Calculated properties

hcp Cu(0001) surface (P6₃/mmc), 8.2 Å thick film by revPBE -> specific surface energy 1.16 J m⁻²; vs measured: Cu (Fm-3m): mean surface energy 1.72 J/m² (polycrystal)
CoNi₆(100) surface (C2/m), 9.9 Å thick film by PET-OMat-S (machine-learned potential) -> specific surface energy 2.33 J m⁻²
AgCoSi₄(112̄0) surface (R3̄m), 5.7 Å thick film by PBE (remark: doubtful: it includes the strain energy of another functional's geometry) -> specific surface energy 1.01 J m⁻²
defect stannite Ga₂S₄Zn(101) surface, 4.7 Å thick film by MACE-MPA-0 (machine-learned potential) -> specific surface energy 0.45 J m⁻²
Ag₂NiSn(100) surface (Pmn2₁), 4.6 Å thick film by PBEsol -> specific surface energy 0.92 J m⁻²
Ga2Al3Sb5 (Cm), (010) surface, 4.4 Å film by PET-OMat-S (machine-learned potential) -> specific surface energy 0.43 J m⁻²
zincblende BiIn(110) surface, 14.2 Å thick film by revPBE (remark: doubtful: it includes the strain energy of another functional's geometry) -> specific surface energy 0.15 J m⁻²
baddeleyite-type NOTa(001) surface, 7.6 Å thick film by PET-OMat-S+D3(BJ) (machine-learned potential) -> specific surface energy 2.16 J m⁻²
Si₂TaTi(112̄0) surface (P6̄m2), 4.4 Å thick film by PBEsol -> specific surface energy 2.09 J m⁻²
perovskite BaS₃Zr(001) surface, 3.5 Å thick film by SevenNet-0 (machine-learned potential) -> specific surface energy 0.64 J m⁻²
Ni3AuIn2 (I4mm), (100) surface, 3.9 Å film by r2SCAN (remark: doubtful: it includes the strain energy of another functional's geometry) -> specific surface energy 1.20 J m⁻²
MgZnO2 (P4/mmm), (110) surface, 6.3 Å film by SevenNet-0 (machine-learned potential) -> specific surface energy 0.74 J m⁻²
CuGaOS(112̄0) surface (P3m1), 3.5 Å thick film by MACE-MPA-0 (machine-learned potential) -> specific surface energy -0.02 J m⁻²
CGeSiSn(112̄0) surface (P3m1), 5.6 Å thick film by PET-OMat-S (machine-learned potential) -> specific surface energy 0.88 J m⁻²
rocksalt NiO(001) surface, 8.2 Å thick film by PET-OMAD-S (machine-learned potential) -> specific surface energy 0.37 J m⁻²
SbSn(100) surface (I4̄m2), 15.1 Å thick film by PBE -> specific surface energy 0.28 J m⁻²
Co₃Ge₂(112̄0) surface (P6̄m2), 7.8 Å thick film by PBEsol -> specific surface energy 1.74 J m⁻²
L11 CuPt(112̄0) surface (R3̄m), 9.6 Å thick film by PET-OMAD-S (machine-learned potential) -> specific surface energy 2.13 J m⁻²
AlAs₃GaIn(112̄0) surface (P3m1), 4.2 Å thick film by SevenNet-0 (machine-learned potential) -> specific surface energy 0.38 J m⁻²
C₃NTi₄(112̄0) surface (R3̄m), 4.5 Å thick film by BLYP (remark: doubtful: it includes the strain energy of another functional's geometry) -> specific surface energy 3.13 J m⁻²
beta-Sn (I41/amd), (100) surface, 14.8 Å film by LDA (remark: doubtful: it includes the strain energy of another functional's geometry) -> specific surface energy 0.61 J m⁻²; vs measured: Sn (I41/amd): mean surface energy 0.69 J/m²
HfTe₂(001) surface (Fd3̄m), 8.4 Å thick film by PBEsol -> specific surface energy 0.47 J m⁻²
HfZr4Se10 (R-3m), (10-11) surface, 8.5 Å film by PBEsol -> specific surface energy 0.16 J m⁻²
CoNiSi4 (P4/nmm), (100) surface, 3.8 Å film by LDA -> specific surface energy 1.87 J m⁻²
brannerite-type CdV2O6 (C2/m), (010) surface, 5.3 Å film by PBEsol -> specific surface energy 0.67 J m⁻²
AgBi₂BrS₃(010) surface (P2₁/m), 10.0 Å thick film by PBEsol -> specific surface energy 0.44 J m⁻²
As₄GaIn₄Sb(112̄0) surface (R3m), 8.6 Å thick film by PBEsol -> specific surface energy 0.53 J m⁻²
CoNi₂Si₆(110) surface (Immm), 6.2 Å thick film by LDA (remark: doubtful: it includes the strain energy of another functional's geometry) -> specific surface energy 1.48 J m⁻²
ordered GaAs₀.₆Sb₀.₄(010) surface (Cm), 6.3 Å thick film by PET-MAD-S 1.6 (machine-learned potential) -> specific surface energy 0.63 J m⁻²
CdMg₂S₄Zn(112̄0) surface (R3̄m), 7.4 Å thick film by SevenNet-0 (machine-learned potential) -> specific surface energy 0.54 J m⁻²
AsIn₅N₂P₂(100) surface (I4̄m2), 3.9 Å thick film by LDA (remark: doubtful: it includes the strain energy of another functional's geometry) -> specific surface energy 0.65 J m⁻²
ordered Zr₀.₅Ti₀.₅N(101̄0) surface (R3̄m), 3.6 Å thick film by PBE -> specific surface energy 2.48 J m⁻²